Simulation summary

Task: estimate the BEEF-vdW result for tetragonal ScPt6Bi intermetallic [#123].
Answer: density of states within about 0.2 eV of the Fermi level 0.475 states/eV per atom

Task: estimate the r²SCAN result for Mg3Y4Sn [R-3m] (-2.4% uniaxial strain along [11-20]).
Answer: density of states within about 0.2 eV of the Fermi level 0.687 states/eV per atom, energy relative to the unstrained cell 3.236 meV/atom and uniaxial stress, positive in tension -1.694 GPa

Q: What does optB86b-vdW give for tetragonal Fe4Ir2GaSn intermetallic [#115]?
A: The density of states within about 0.2 eV of the Fermi level is 0.606 states/eV per atom, the spin polarisation near the Fermi level is -34.00 % and the largest spin moment on one atom is 2.846 μB.

Task: estimate the GGA-PBEsol result for orthorhombic Ti2W2Co2NiPt [#65].
Answer: density of states within about 0.2 eV of the Fermi level 0.933 states/eV per atom

Task: estimate the GGA-PBEsol result for hexagonal ruthenium boride (Ru2B3) [#194] (+2% isotropic strain within the (11-20) plane).
Answer: density of states within about 0.2 eV of the Fermi level 0.221 states/eV per atom, energy relative to the unstrained cell 15.57 meV/atom and mean in-plane stress, positive in tension 13.36 GPa

Task: estimate the revTPSS result for trigonal Mn3Fe2Pt intermetallic [#156] (remark: not the ground state).
Answer: density of states within about 0.2 eV of the Fermi level 1.039 states/eV per atom, spin polarisation near the Fermi level -55.89 % and largest spin moment on one atom 3.496 μB

Q: What does MN12-SX give for HgInSb [C2/m]?
A: The density of states within about 0.2 eV of the Fermi level is 0.302 states/eV per atom.

Task: estimate the optB86b-vdW result for Ti2V2C3 [R3m] (at 12 GPa).
Answer: density of states within about 0.2 eV of the Fermi level 0.471 states/eV per atom

Q: What does r²SCAN+rVV10 give for trigonal Zr2PdAg3Al2 intermetallic [#156]?
A: The density of states within about 0.2 eV of the Fermi level is 0.465 states/eV per atom.

Task: estimate the rev-vdW-DF2 result for orthorhombic VPd2 intermetallic [#71] (-2% isotropic strain within the (010) plane).
Answer: density of states within about 0.2 eV of the Fermi level 0.787 states/eV per atom and mean Fermi velocity 4.320 10⁵ m/s

Task: estimate the OFR2 result for cubic TiCo4Pt intermetallic [#216] (-1% isotropic strain within the (111) plane) (remark: doubtful).
Answer: density of states within about 0.2 eV of the Fermi level 1.332 states/eV per atom, spin polarisation near the Fermi level -71.44 % and largest spin moment on one atom 1.527 μB

Q: What does GGA-PBEsol give for cubic DyAgCu4 intermetallic [#216] (+2% isotropic strain within the (111) plane) (remark: doubtful: the run may have ended in a false, metastable or unconverged electronic or spin state)?
A: The density of states within about 0.2 eV of the Fermi level is 1.694 states/eV per atom, the spin polarisation near the Fermi level is -67.42 % and the largest spin moment on one atom is 4.747 μB.

Q: What does LDA give for tetragonal FeIr4In3 intermetallic [#123] (-2.4% isotropic strain within the (001) plane)?
A: The density of states within about 0.2 eV of the Fermi level is 0.666 states/eV per atom, the spin polarisation near the Fermi level is -14.61 %, the largest spin moment on one atom is 2.946 μB, the orbital moment of the most magnetic element is 0.156 μB, the energy relative to the unstrained cell is 12.01 meV/atom and the mean in-plane stress, positive in tension is -4.873 GPa.

Task: estimate the rev-vdW-DF2 result for rhombohedral manganese selenide (MnSe2) [#166] (in the unit cell of MnS2).
Answer: density of states within about 0.2 eV of the Fermi level 0.611 states/eV per atom, spin polarisation near the Fermi level -33.98 % and largest spin moment on one atom 2.379 μB
In experiments on unstrained MnSe2 (pyrite, Pa-3), the ordered moment is 5 μB (for Mn).

Q: What does WC give for orthorhombic hafnium nickel phosphide (Hf3NiP) [#63]?
A: The density of states within about 0.2 eV of the Fermi level is 0.498 states/eV per atom.

Q: What does r²SCAN give for Pt3Te2 [R32] (+1.5% biaxial strain in the (11-20) plane)?
A: The density of states within about 0.2 eV of the Fermi level is 0.303 states/eV per atom, the energy relative to the unstrained cell is 4.640 meV/atom and the mean in-plane stress, positive in tension is 2.355 GPa.